1. Si, native silicon interstitial (Si_i), charge -1, spin 1/2, about C2v symmetry, nucleus: Si with 4 Si at 2.34 to 2.35 Å, 3.98 Å from the atom with the most spin, mean of 4 alike: r2SCAN on HSE06 geometries (remark: probably depends on the cell's size; sensitive to the k-mesh; the isotropic part lacks core polarization) ²⁹Si Fermi contact term -38.7 MHz, b(²⁹Si) (A∥ = a + 2b) -0.48 MHz